DFT results

1. GaAlO3 (space group R32, No. 155), neutral point defect Al(Ga), 40-atom supercell, elemental reference states: SevenNet-0 (machine-learned potential) energy of formation -3.0 eV
2. Mg5ZnO6 (space group Cmmm, No. 65), point defect Cu(Mg) (site 3 of 3), on 1 of 20 sublattice sites: PW91 (remark: doubtful: it includes the strain energy of another functional's geometry) substitution energy E_sub 5.1 eV
3. HfZrNbN3 (space group Imm2, No. 44), neutral point defect Nb(Hf), supercell size: 30 atoms: PBE density of electronic states g(E) within roughly 0.4 eV on either side of the Fermi level 0.347 states/eV per atom
4. AlGa3Sb4 (space group P-43m): SevenNet-l3i5 (machine-learned potential) max. Γ phonon freq. (computed cell) 259.4 cm^-1, formation energy referenced to the F-43m phases of GaSb and AlSb 0.387 meV per atom
5. chalcopyrite AgGaTe2(110), 4.4 Å slab: HSE06@PBE theoretical lowest direct band-gap energy E_dir 2.645 eV [measured: bulk AgGaTe2 (chalcopyrite, I-42d): band gap 1.32 eV (300 K)]
6. niningerite (MgS), (110) facet, 11.0 Å slab: HSE06@PBE theoretical VBM–CBM gap 2.8 eV
7. ScInN2(110) (space group P4/mmm, No. 123), 4.6 Å slab: HSE06 electron affinity χ 3.6 eV
8. W2Se3S (space group Cm), sheet, 2 layers: HSE06@PBE ionization potential (IP) 5.2 eV
9. WMo3C4 (space group Pmm2, No. 25), neutral point defect V(Mo) (site 1 of 2), supercell size: 32 atoms: PW91 density of electronic states g(E) within roughly 0.4 eV on either side of the Fermi level 0.322 states/eV per atom
10. CrMnTe2 (space group P-3m1, No. 164): PBEsol volume per atom 21 A^3/atom
11. HfTi3 (space group Imm2, No. 44): PET-OMat-S (machine-learned potential) mixing enthalpy (reference states: Hf and Ti, both in space group P63/mmc) 36.12 meV per atom
12. Li2AgBr3(010) (space group C2/m, No. 12), 6.0 Å slab: PBE0@PBE ionization potential (IP) 7.4 eV
13. AlBNP (space group P3m1, No. 156): PBEsol theoretical VBM–CBM gap 1.2 eV
14. BAs, neutral point defect V(B) in a sheet, B-rich limit, 32-atom supercell: r2SCAN energy of formation 2.9 eV
15. WRh3 (space group P63/mmc), (0001) surface, 4.4 Å film: PBE WF 5.1 eV
16. CsCuCl2Br (space group Cmcm), (100) surface, 14.5 Å film: PBEsol WF 5.5 eV
17. YAlO3 (space group R-3c, No. 167), point defect Zn(Al), on 1 of 8 sublattice sites: PBE unit cell dimension a 5.335 Å, unit cell dimension c 12.88 Å, avg. dopant–NN distance (6 neighbors) 2.038 Å, per-atom volume change ΔV/V0 2.134 %
18. HfNbN2(11-20) (space group P-6m2, No. 187), 9.1 Å slab: PBEsol (remark: doubtful: it includes the strain energy of another functional's geometry) γ_surf 2.7 J/m^2
19. Mg4AlSb(11-20) (space group R-3m, No. 166), 9.4 Å slab: PBEsol WF 3.7 eV
20. In2SeS (space group R3m, No. 160), 2D form, N = 4 layers: r2SCAN+D3(BJ) (remark: doubtful) electron affinity χ 4.9 eV
21. CdHgZn2S4(010) (space group Cm, No. 8), 7.9 Å slab: HSE06@PBE theoretical lowest direct band-gap energy E_dir 2.814 eV
22. Ge3Si3N8 (space group P31c, No. 159), neutral point defect V(N) (next to 1 Ge and 2 Si), 28-atom supercell, elemental reference states: LDA (remark: doubtful: it includes the strain energy of another functional's geometry) energy of formation 4.9 eV
23. PbTe(010) (space group P6_3/mmc, No. 194), 7.7 Å slab: r2SCAN ⟨dNN⟩ 3.080 Å, film thickness measured between the outermost atomic centers 6.521 Å, minimum interatomic distance 3.045 Å
24. LaIn3 (space group Pm-3m): PBE (remark: doubtful) average vF 4.827 10⁵ m/s
25. HfO2 (space group P4_2/nmc, No. 137), point defect N(O), 25% N doping, -2% biaxial strain in the (001) plane: PBEsol (remark: doubtful: the moment doesn't fit the electron count, so bands are partly filled on this k-mesh) total magnetic moment per cell 0.649 μB, maximum local spin moment 0.291 μB
26. α-CsCl (space group Pm-3m, No. 221): PBEsol formation energy from the elements -2.0 eV/atom [measured: formation enthalpy -103.5 kcal/mol (298.15 K)]
27. TiSnSSe3 (space group Cm, No. 8): LDA volume per atom 22 A^3/atom
28. PtPdSi2 (space group Pmn2_1, No. 31): PET-OMat-S (machine-learned potential) volume per atom 15 A^3/atom
29. Ca2Cd2AlAs (space group P-6), Pb substituting for As (next to 3 Ca and 6 Cd), 1 in 6: PET-OMAD-S (machine-learned potential) substitution energy E_sub 0.7 eV
30. TiMoSi2 (space group Pmn21), neutral Si-on-Ti antisite, 32-atom cell: PBE density of electronic states g(E) within roughly 0.4 eV on either side of the Fermi level 0.582 states/eV per atom
31. rock-salt TiN (space group Fm-3m), (001) surface, 4.2 Å film: RPBE WF 2.2 eV [measured: TiN (Fm-3m): work function 4.7 eV]
32. WTeS (space group C2/m), sheet, 1 layer: HSE06@PBE ionization potential (IP) 5.0 eV